First-principles data

formula; space group; theory; remark; result
YNiAl4Ge2; R-3m, rhombohedral; BEEF-vdW; doubtful: it includes the strain energy of another functional's geometry; formation energy from the elements -0.46 eV per atom
In2GaN3; P-4m2, tetragonal; BEEF-vdW; -; computed energy of the lowest unoccupied state relative to the highest occupied state 0.000 eV